Simulation summary

compound; case; theory; remark; result
O_i in a-In-Ga-Zn-O (In:Ga:Zn = 2:1:2); site where it relaxes to a peroxide ion in the 0 charge state, one O coordinated to Zn at 1.94 and 1.95 Å, the other to Ga at 1.90 Å and Zn at 2.10 Å, Fermi level at the CBM, relative to ½O2; DD-PBE0; "a learned potential made the glass; not checked against measurements, and a related check on crystals missed; a single hole may be bound too weakly; one site in one model; includes a lasting rearrangement of the glass; a lower form of another sort isn't counted"; defect formation energy E^f[X^q] for q = -1 0.24 eV
overall reaction 5 Ti(CH3)Cl3(g) + 24 SiH2Cl2(g) → Ti5Si3(s) + 21 SiHCl3(g) + 11 H2(g) + 5 CH4(g); -; rev-vdW-DF2; this method missed its lab check, putting depositions too far uphill; "E_elec(products) − E_elec(reactants) -4.79 eV; free energy of reaction, ΔG_r, at 200 °C and a partial pressure of 1 bar for each gas -7.00 eV; free energy of reaction, ΔG_r, at 300 °C and a partial pressure of 1 bar for each gas -7.45 eV; free energy of reaction, ΔG_r, at 400 °C and a partial pressure of 1 bar for each gas -7.92 eV"